First-principles data

When TaFeGa (P-62m) is calculated with r2SCAN, the formation energy from the elements is -0.14 eV per atom. We ran r²SCAN+U on CuMn2(PO4)3 (P-1) and found that its oxygen 2p occupation number per atom is 5.0 and its barycentre of the filled part of the O 2p band referenced to the valence band edge E_v is -3.49 eV. We ran r²SCAN+rVV10 on NpSnBr5 (P21/m) and found that its effective electron mass in the b direction is 14 m₀. When AuTeBr8 (P-1) is calculated with r²SCAN+rVV10, the bulk modulus is 12 GPa. We ran r2SCAN on CuAsO4 (C2/c) and found that its Bader partial charge averaged over Cu sites is 1.39 e, its Bader partial charge averaged over As sites is 2.81 e and its Bader partial charge averaged over O sites is -1.05 e. When K3NaP2O6F2 (P-3m1) is calculated with HSE06, the theoretical energy band gap is 6.51 eV. We ran r2SCAN on InGa3Sn3 (P63/m) and found that its interband imaginary permittivity ε″ at 3 eV is 5.4 and its interband imaginary permittivity ε″ at 5 eV is 1.5. We ran r2SCAN on Mg3PtAl3Si2 (P-62m) and found that its nearest-neighbour Al–Si distance is 2.57 Å, its nearest-neighbour Pt–Al distance is 2.59 Å and its nearest-neighbour Mg–Pt distance is 2.71 Å. When alpha-Sr2GeN2 is calculated with r2SCAN, the absorption cross section per particle volume (C_abs/V) for a small sphere immersed in water, 400 to 700 nm is 5.0 μm²/μm³ and the absorption cross section per particle volume (C_abs/V) for a small sphere immersed in water, 700 to 1350 nm is 7.8 μm²/μm³. When ZrCuZn5 (P4/mmm) is calculated with r2SCAN, the density of states at the Fermi level is 0.41 per eV per atom. When ZrNi12B6 (R-3m) is calculated with r2SCAN, the elastic stiffness constant C11 is 360 GPa, the elastic stiffness constant C12 is 186 GPa, the elastic stiffness constant C13 is 163 GPa, the elastic stiffness constant C33 is 365 GPa, the elastic stiffness constant C44 is 110 GPa and the elastic stiffness constant C14 is -31.9 GPa. We ran r2SCAN on EuBN2 (R-3c) and found that its ε_1 at 633 nm is 2.3 and its imaginary part of the dielectric constant at a wavelength of 633 nm is 2.4. We ran r2SCAN on the 99Ru Mössbauer resonance in ThRu2Si2 (I4/mmm) and found that its δ(Ru) relative to metallic Ru is -0.27 mm/s, its eQV_zz(Ru) is 0.19 mm/s, its ruthenium electric field gradient (V_zz) is 2.45 ×10²¹ V/m² and its η_Q(Ru) is 0.00. When ZnNiPt2O6 (Cmmm) is calculated with r2SCAN, the band gap E_g neglecting spin-orbit coupling (r2SCAN) is 0.87 eV. When Pd4Cu5Al (P-1) is calculated with r2SCAN, the CIE L* is 83, the a* value is 1, the CIELAB b* is 5 and the CIELAB chroma C* is 5. When Zr2PdZn2 (C2/m) is calculated with r2SCAN, the volume per atom is 17.7 Å^3/atom.